DFT results

Formula; Case; Method; Remark; Result
Si–N bond-breaking reaction of the SiCN model cluster Si(CH₂SiH₃)(OH)₂-NHSiH₃ with HF and HCl in water; associative mechanism, 3 additional explicit waters, preformed etchant complex at 1 mol/L; LC-ωPBE-D3(BJ)/SMD//B3LYP-D4; this method missed its lab check; "ΔGRC relative to isolated reactants (T = 25 °C) 2.1 kJ mol⁻¹; first transition-state free energy referenced to the reactants at infinite separation (silicon–fluorine bond formation, 25 °C) 27.3 kJ mol⁻¹; Gibbs energy of the addition intermediate at 25 °C measured from the isolated reactants -9.6 kJ mol⁻¹; free energy of the second transition state (Si–N bond breaking) relative to the isolated reactants at 25 °C -2.6 kJ mol⁻¹; Gibbs free energy of the product complex relative to the separated reactants at 25 °C -70.8 kJ mol⁻¹"
the aqueous oxidation of the Si-Ge bond of SiH2(GeH3)-GeH3 (a cluster model of SiGe) by HO2⁻; 4 further explicit waters, etchant at 1 mol/L, multistep oxidation; ωB97M-V/C-PCM//B3LYP-D4; this method missed its lab check; "ΔGRC relative to isolated reactants (T = 25 °C) 27.6 kJ mol⁻¹; first transition-state free energy referenced to the reactants at infinite separation (silicon–oxygen bond formation, 25 °C) 26.7 kJ mol⁻¹; Gibbs energy of the addition intermediate at 25 °C measured from the isolated reactants 4.8 kJ mol⁻¹; ΔG(TS2) vs. separated reactants (Ge–O forming, Si–Ge and O–O breaking, H transfer, 25 °C) 39.3 kJ mol⁻¹; Gibbs free energy of the product complex relative to the separated reactants at 25 °C -420.5 kJ mol⁻¹"
HF₂⁻-mediated Ge–Si bond breaking with NH₄⁺ participation in the SiGe model compound Ge(OH)₃-SiH₃ in water; associative mechanism, 3 additional explicit waters, preformed etchant complex at 1 mol/L; PBE0-D3(BJ)/SMD//B3LYP-D4; this method missed its lab check; "ΔGRC relative to isolated reactants (T = 25 °C) 7.1 kJ mol⁻¹; first transition-state free energy referenced to the reactants at infinite separation (germanium–fluorine bond formation, 25 °C) 44.1 kJ mol⁻¹; Gibbs energy of the addition intermediate at 25 °C measured from the isolated reactants 31.8 kJ mol⁻¹; G_rel of the second TS (Ge–Si bond rupture with 2 H transfers, 25 °C, isolated reactants = 0) 155.1 kJ mol⁻¹; Gibbs free energy of the product complex relative to the separated reactants at 25 °C 18.5 kJ mol⁻¹"
Si-N cleavage reaction in silicon nitride wet etching by aqueous OH⁻ (model cluster SiF₃-N(SiH₃)₂); 1 M etchant, 4 more waters treated explicitly, associative channel; LC-ωPBE-D3(BJ)/SMD//B3LYP-D4; this method missed its lab check; "ΔGRC relative to isolated reactants (T = 25 °C) 35.9 kJ mol⁻¹; ΔG‡ of TS2 (2 H transfers) measured from the separated reactants at 25 °C 1.6 kJ mol⁻¹; relative Gibbs energy of the adduct INT2 (25 °C, separated reactants as zero) -80.9 kJ mol⁻¹; relative Gibbs energy of transition state 3 (Si-N cleavage and 2 H transfers, separated reactants = 0, 25 °C) -4.2 kJ mol⁻¹; Gibbs free energy of the product complex relative to the separated reactants at 25 °C -94.5 kJ mol⁻¹"
aqueous F⁻/NH₄⁺ cleavage of the Ge–Ge bond in GeH₂(OH)–GeH₃, a cluster model for germanium; associative mechanism, 3 additional explicit waters, preformed etchant complex at 1 mol/L; r2SCAN-D4/SMD//B3LYP-D4; this method missed its lab check; "ΔGRC relative to isolated reactants (T = 25 °C) 19.7 kJ mol⁻¹; free energy of intermediate 1 (adduct) at 25 °C with respect to the separated reactants 32.9 kJ mol⁻¹; Gibbs free energy of TS2 (Ge–Ge bond cleavage) relative to the separated reactants at 25 °C 117.6 kJ mol⁻¹; ΔG(IM2) relative to isolated reactants (bond cleaved, new group on central atom, T = 25 °C) 108.3 kJ mol⁻¹; free energy of the third activated complex (H transfer) relative to the sum of the individual reactant free energies at 25 °C 109.1 kJ mol⁻¹; Gibbs free energy of the product complex relative to the separated reactants at 25 °C 31.5 kJ mol⁻¹"
the aqueous cleavage of the In-N bond of InCl2(H2O)-NHIn(OH)2(H2O) (a cluster model of InN) by HCl; 3 further explicit waters, etchant at 1 mol/L, its parts already together, a path on which the metal first binds the new group; r2SCAN-D4/SMD//B3LYP-D4; "this method missed its lab check; includes the metal's uptake of water; the metal may hold too few waters; forms with a further bridge, which can be much lower, were left out"; "ΔGRC relative to isolated reactants (T = 25 °C) -74.5 kJ mol⁻¹; first transition-state free energy referenced to the reactants at infinite separation (indium–chlorine bond formation, 25 °C) -56.8 kJ mol⁻¹; ΔG(INT) relative to isolated reactants (bond unbroken, new metal-bound group other than H₂O, T = 25 °C) -76.9 kJ mol⁻¹; G_rel of the second TS (In–N bond rupture with 2 H transfers, 25 °C, isolated reactants = 0) -16.8 kJ mol⁻¹; Gibbs free energy of the product complex relative to the separated reactants at 25 °C -97.0 kJ mol⁻¹"
O-O-bond-conserving cleavage of the Si-N bond of Si(NHSiH₃)F₂-NHSiH₃ by anionic HO₂⁻ in water (cluster model of silicon nitride); 1 M etchant, 3 more waters treated explicitly, associative channel; ωB97M-V/C-PCM//B3LYP-D4; this method missed its lab check; "ΔGRC relative to isolated reactants (T = 25 °C) 16.2 kJ mol⁻¹; first transition-state free energy referenced to the reactants at infinite separation (silicon–oxygen bond formation, 25 °C) 25.3 kJ mol⁻¹; free energy of intermediate 1 (adduct) at 25 °C with respect to the separated reactants -37.2 kJ mol⁻¹; relative Gibbs energy of the adduct INT2 (25 °C, separated reactants as zero) 4.0 kJ mol⁻¹; ΔG(TS3, Si–N cleavage) vs. separated reactants at 25 °C 14.0 kJ mol⁻¹; Gibbs free energy of the product complex relative to the separated reactants at 25 °C -62.6 kJ mol⁻¹"
the aqueous cleavage of the Ge-O bond of GeH(SiH3)2-OH (a cluster model of SiGe) by acid hydrolysis with H3O⁺; 3 further explicit waters, etchant at 1 mol/L, associative path; ωB97M-V/C-PCM//B3LYP-D4; this method missed its lab check; "ΔGRC relative to isolated reactants (T = 25 °C) 18.4 kJ mol⁻¹; Gibbs energy of the addition intermediate at 25 °C measured from the isolated reactants 16.6 kJ mol⁻¹; relative Gibbs energy of TS2 (Ge-O cleavage and H transfer, 25 °C, separated reactants = 0) 19.1 kJ mol⁻¹; Gibbs free energy of the product complex relative to the separated reactants at 25 °C 20.3 kJ mol⁻¹"
oxidation of the Si–H bond in the SiGe cluster model SiH(GeH₃)(OH)–H by HO₂⁻ in water; 3 additional explicit water molecules, 1 M etchant, stepwise oxidation; LC-ωPBE-D3(BJ)/SMD//B3LYP-D4; this method missed its lab check; "ΔGRC relative to isolated reactants (T = 25 °C) -11.1 kJ mol⁻¹; first transition-state free energy referenced to the reactants at infinite separation (silicon–oxygen bond formation, 25 °C) 26.7 kJ mol⁻¹; Gibbs energy of the addition intermediate at 25 °C measured from the isolated reactants -2.4 kJ mol⁻¹; Gibbs free energy of TS2 (H–O formation, Si–H and O–O cleavage, H transfer) relative to the separated reactants at 25 °C 76.4 kJ mol⁻¹; Gibbs free energy of the product complex relative to the separated reactants at 25 °C -444.0 kJ mol⁻¹"
cleavage of the Si–O bond in Si(CH₃)₂(OH)-OSi(OH)₃, a molecular model of low-k organosilicate glass, by the F⁻ ion in water; 1 M etchant, 3 more waters treated explicitly, associative channel; PBE0-D3(BJ)/SMD//B3LYP-D4; this method missed its lab check; "ΔGRC relative to isolated reactants (T = 25 °C) -2.8 kJ mol⁻¹; Gibbs energy of the addition intermediate at 25 °C measured from the isolated reactants 55.2 kJ mol⁻¹; free energy of the second transition state (Si–O bond breaking) relative to the isolated reactants at 25 °C 76.2 kJ mol⁻¹; Gibbs free energy of the product complex relative to the separated reactants at 25 °C 25.6 kJ mol⁻¹"
aqueous-phase scission of the gallium–arsenic bond in Ga(OH)₂(H₂O)-AsH₂ (a molecular model for GaAs) by HCl; with 3 extra waters treated explicitly, 1 mol L⁻¹ preassembled etchant, metal first coordinates the incoming group; ωB97M-V/SMD//B3LYP-D4; "this method missed its lab check; includes the metal's uptake of water; the metal may hold too few waters"; "ΔGRC relative to isolated reactants (T = 25 °C) -30.0 kJ mol⁻¹; first transition-state free energy referenced to the reactants at infinite separation (gallium–chlorine bond formation, 25 °C) -11.6 kJ mol⁻¹; Gibbs free energy of the first intermediate (bond intact, new non-water ligand on the metal) relative to the separated reactants at 25 °C -54.4 kJ mol⁻¹; relative free energy of the second transition structure (H transfer) at 25 °C, with the sum of the isolated reactants set to zero 26.8 kJ mol⁻¹; Gibbs free energy of the second intermediate (bond intact, new non-water ligand on the metal) relative to the separated reactants at 25 °C -20.0 kJ mol⁻¹; Gibbs free energy of the product complex relative to the separated reactants at 25 °C -38.3 kJ mol⁻¹"
reaction of aqueous HF₂⁻ with Si(SiH₃)₃-Cl (a cluster model of Si after halogen etching) that breaks the Si-Cl bond; 1 M etchant, 6 more waters treated explicitly, associative channel; PBE0-D3(BJ)/SMD//B3LYP-D4; this method missed its lab check; "ΔGRC relative to isolated reactants (T = 25 °C) 27.3 kJ mol⁻¹; Gibbs energy of the addition intermediate at 25 °C measured from the isolated reactants 4.1 kJ mol⁻¹; Gibbs free energy of the product complex relative to the separated reactants at 25 °C -14.0 kJ mol⁻¹"
HF₂⁻-induced splitting of AlF₂(H₂O)-NHAl(OH)₂(H₂O) (AlN model cluster) at its Al–N bond under aqueous conditions; 1 M etchant, 3 more waters treated explicitly, bond from the metal to the incoming group forms first; ωB97M-V/SMD//B3LYP-D4; "this method missed its lab check; includes the metal's uptake of water; the metal may hold too few waters; forms with a further bridge, which can be much lower, were left out"; "ΔGRC relative to isolated reactants (T = 25 °C) -11.2 kJ mol⁻¹; first transition-state free energy referenced to the reactants at infinite separation (aluminum–fluorine bond formation, 25 °C) 3.7 kJ mol⁻¹; Gibbs free energy of the first intermediate (bond intact, new non-water ligand on the metal) relative to the separated reactants at 25 °C -35.7 kJ mol⁻¹; ΔG(separated reactants → transition state 2) for forming the Al–F bond at 25 °C -17.0 kJ mol⁻¹; Gibbs free energy of the second intermediate (bond intact, new non-water ligand on the metal) relative to the separated reactants at 25 °C -57.3 kJ mol⁻¹; ΔG(TS3, Al–N cleavage) vs. separated reactants at 25 °C -21.9 kJ mol⁻¹"
aqueous-phase scission of the aluminum–oxygen bond in AlCl₂(H₂O)-OAl(OH)₂(H₂O) (a molecular model for Al₂O₃) by HCl; with 3 extra waters treated explicitly, 1 mol L⁻¹ preassembled etchant, metal first coordinates the incoming group; LC-ωPBE-D3(BJ)/SMD//B3LYP-D4; "this method missed its lab check; includes the metal's uptake of water; the metal may hold too few waters; forms with a further bridge, which can be much lower, were left out"; "ΔGRC relative to isolated reactants (T = 25 °C) -48.0 kJ mol⁻¹; Gibbs free energy of the first transition state (Al-Cl bond formation and H transfer) relative to the separated reactants at 25 °C -21.3 kJ mol⁻¹; ΔG(INT) relative to isolated reactants (bond unbroken, new metal-bound group other than H₂O, T = 25 °C) -28.7 kJ mol⁻¹; free energy of the second transition state (Al–O bond breaking) relative to the isolated reactants at 25 °C 14.7 kJ mol⁻¹; Gibbs free energy of the product complex relative to the separated reactants at 25 °C -10.7 kJ mol⁻¹"
breaking of the Si-O bond in a cluster model of SiGe, SiH₂(GeH₃)-OH, on reaction with F⁻ in the aqueous phase; 1 M etchant, 3 more waters treated explicitly, associative channel; LC-ωPBE-D3(BJ)/SMD//B3LYP-D4; this method missed its lab check; "ΔGRC relative to isolated reactants (T = 25 °C) 23.9 kJ mol⁻¹; Gibbs energy of the addition intermediate at 25 °C measured from the isolated reactants 38.1 kJ mol⁻¹"
the aqueous cleavage of the Si-C bond of SiF3-C≡CH (a cluster model of a low-k film, as made or after a plasma) by acid hydrolysis with H3O⁺; 3 further explicit waters, etchant at 1 mol/L, associative path; ωB97M-V/SMD//B3LYP-D4; "this method missed its lab check; probably too high, as the hydronium must stay beside the bond"; "ΔGRC relative to isolated reactants (T = 25 °C) 33.5 kJ mol⁻¹; Gibbs activation energy ΔG‡ of TS1 measured from the separate reactants (2 H transfers with formation of the Si-O bond, 25 °C) 84.1 kJ mol⁻¹; Gibbs energy of the addition intermediate at 25 °C measured from the isolated reactants 51.5 kJ mol⁻¹; G_rel(TS2) at 25 °C (Si–C bond rupture and H transfer, separated reactants = 0) 126.0 kJ mol⁻¹; Gibbs free energy of the product complex relative to the separated reactants at 25 °C -24.7 kJ mol⁻¹"
the aqueous cleavage of the Si-Si bond of SiH2(SiH3)-SiH3 (a cluster model of silicon) by water; 4 further explicit waters, in pure water, direct path with no adduct; ωB97M-V/SMD//B3LYP-D4; this method missed its lab check; "ΔGRC relative to isolated reactants (T = 25 °C) 26.5 kJ mol⁻¹; ΔG(separated reactants → TS, 25 °C) for concerted Si–O formation, Si–Si cleavage and 4 H transfers 127.9 kJ mol⁻¹; Gibbs free energy of the product complex relative to the separated reactants at 25 °C -42.4 kJ mol⁻¹"
the aqueous oxidation of the Si-Ge bond of SiH2(OH)-GeH3 (a cluster model of SiGe) by peracetic acid with HF; 3 further explicit waters, etchant at 1 mol/L, its parts already together, multistep oxidation; r2SCAN-D4/SMD//B3LYP-D4; this method missed its lab check; "ΔGRC relative to isolated reactants (T = 25 °C) 21.4 kJ mol⁻¹; Gibbs activation energy ΔG‡ of TS1 measured from the separate reactants (5 H transfers with formation of the Si-F bond, 25 °C) 51.3 kJ mol⁻¹; free energy of intermediate 1 (adduct) at 25 °C with respect to the separated reactants 13.4 kJ mol⁻¹; Gibbs free energy of TS2 (Si–O bond formation with H transfer) relative to the separated reactants at 25 °C 64.5 kJ mol⁻¹; relative Gibbs energy of the adduct INT2 (25 °C, separated reactants as zero) 52.0 kJ mol⁻¹; Gibbs energy of the third transition state relative to the separated reactants (Ge-O forms, Si-Ge breaks and O-O breaks, 25 °C) 55.3 kJ/mol"
the aqueous cleavage of the Hf-O bond of Hf(OH)3-OZr(OH)3 (a cluster model of doped or mixed HfO2) by F⁻; 3 further explicit waters, etchant at 1 mol/L, a path on which the metal first binds the new group; ωB97M-V/C-PCM//B3LYP-D4; "this method missed its lab check; includes the metal's uptake of water; the metal may hold too few waters; forms with a further bridge, which can be much lower, were left out"; "ΔGRC relative to isolated reactants (T = 25 °C) -101.2 kJ mol⁻¹; first transition-state free energy referenced to the reactants at infinite separation (hafnium–fluorine bond formation, 25 °C) -85.8 kJ mol⁻¹; ΔG(INT) relative to isolated reactants (bond unbroken, new metal-bound group other than H₂O, T = 25 °C) -183.1 kJ mol⁻¹; free energy of the second transition state (Hf–O bond breaking) relative to the isolated reactants at 25 °C -120.1 kJ mol⁻¹"
aqueous-phase scission of the scandium–oxygen bond in Sc(OH)₂(H₂O)-OSc(OH)₂(H₂O) (a molecular model for Sc₂O₃) by H₃PO₄; 1 M etchant, 3 more waters treated explicitly, bond from the metal to the incoming group forms first; ωB97M-V/SMD//B3LYP-D4; "this method missed its lab check; a structure keeps a stray imaginary mode; includes the metal's uptake of water; the metal may hold too few waters; forms with a further bridge, which can be much lower, were left out"; ΔGRC relative to isolated reactants (T = 25 °C) -118.4 kJ mol⁻¹
the aqueous cleavage of the Ge-H bond of GeH3-H by OH⁻ with N(CH3)4⁺; 3 further explicit waters, etchant at 1 mol/L, its parts already together, associative path; LC-ωPBE-D3(BJ)/SMD//B3LYP-D4; this method missed its lab check; "ΔGRC relative to isolated reactants (T = 25 °C) 18.7 kJ mol⁻¹; free energy of intermediate 1 (adduct) at 25 °C with respect to the separated reactants 104.3 kJ mol⁻¹; ΔG(IM2) relative to isolated reactants (bond cleaved, new group on central atom, T = 25 °C) 102.8 kJ mol⁻¹; Gibbs free energy of the product complex relative to the separated reactants at 25 °C 15.4 kJ mol⁻¹"
the aqueous cleavage of the Si-H bond of Si(GeH3)3-H (a cluster model of SiGe) by water (helped by NH3); 3 further explicit waters, etchant at 1 mol/L, associative path; LC-ωPBE-D3(BJ)/SMD//B3LYP-D4; this method missed its lab check; "ΔGRC relative to isolated reactants (T = 25 °C) 27.6 kJ mol⁻¹; Gibbs free energy of the first transition state (Si-O bond formation and H transfer) relative to the separated reactants at 25 °C 85.6 kJ mol⁻¹; Gibbs energy of the addition intermediate at 25 °C measured from the isolated reactants 73.0 kJ mol⁻¹; Gibbs free energy of TS2 (Si–H bond cleavage with H transfer) relative to the separated reactants at 25 °C 105.9 kJ mol⁻¹; Gibbs free energy of the product complex relative to the separated reactants at 25 °C -25.6 kJ mol⁻¹"
Si–O bond-breaking reaction of the SiO₂ model cluster Si(OSiH₃)₂(OH)-OH with HF and HCl in water; associative mechanism, 3 additional explicit waters, preformed etchant complex at 1 mol/L; LC-ωPBE-D3(BJ)/SMD//B3LYP-D4; this method missed its lab check; "ΔGRC relative to isolated reactants (T = 25 °C) 21.9 kJ mol⁻¹; Gibbs activation energy ΔG‡ of TS1 measured from the separate reactants (3 H transfers with formation of the Si-F bond, 25 °C) 63.1 kJ mol⁻¹; Gibbs energy of the addition intermediate at 25 °C measured from the isolated reactants 26.3 kJ mol⁻¹; free energy of the second transition state (Si–O bond breaking) relative to the isolated reactants at 25 °C 38.7 kJ mol⁻¹; Gibbs free energy of the product complex relative to the separated reactants at 25 °C 0.2 kJ mol⁻¹"
H₃O⁺-promoted hydrolysis of the Si–H bond of Si(OH)₃-H in aqueous acid; 1 M etchant, 3 more waters treated explicitly, associative channel; ωB97M-V/SMD//B3LYP-D4; "this method missed its lab check; probably too high, as the hydronium must stay beside the bond"; "ΔGRC relative to isolated reactants (T = 25 °C) 29.4 kJ mol⁻¹; free energy of intermediate 1 (adduct) at 25 °C with respect to the separated reactants 62.7 kJ mol⁻¹; relative Gibbs energy of the adduct INT2 (25 °C, separated reactants as zero) 65.6 kJ mol⁻¹; Gibbs energy of the third transition state relative to the separated reactants (Si-H breaks and 2 H transfers, 25 °C) 121.0 kJ/mol"